Computed values

We ran r2SCAN on CuMg$_4$Rh (100) (I422) (slab thickness = 6.3 Å) and found that its surface energy is 1.4 J/m2. We ran r2SCAN on a neutral Va$_{\mathrm{Ir}}$ center in CaFeIrP$_2$ (I-4m2) (25-site supercell) and found that its density of states within about 0.4 eV of the Fermi level is 0.431 states/eV per atom. We ran r2SCAN on MgPb3S4 (R-3m) and found that its volume is 24 Å³/atom. When MnRh$_3$Sc$_2$ (010) (Cmmm) (slab thickness = 19.7 Å) is calculated with r2SCAN, the work function is 4.0 eV. When C substituting for S (site 3 of 3) in hexagonal Ga2S3 (P61) (1 in 18) is calculated with r2SCAN, the substitution energy is 4.9 eV. When a neutral Mg$_{\mathrm{Ca}}$ center in Au$_3$Ca$_3$Mg$_2$ (P6$_3$/mcm) (32-site supercell) is calculated with r²SCAN+SOC, the density of states within about 0.4 eV of the Fermi level is 0.476 states/eV per atom. We ran r2SCAN on a neutral Va$_{\mathrm{Zr}}$ center (11-fold site) in Sb$_2$ZnZr$_6$ (P31m) (27-atom host supercell, chemical potentials taken from the elemental phases) and found that its formation energy is 3.2 eV. When an As$_{\mathrm{S}}$ center in SSe$_4$TeZr$_3$ (P3m1) (1 of 4 replaced) is calculated with HSE06+D3(BJ) (remark: doubtful: the average over energy may be far from the value at the Fermi level itself, and can even change the other way), the density of states within about 0.4 eV of the Fermi level is 0.092 states/eV per atom.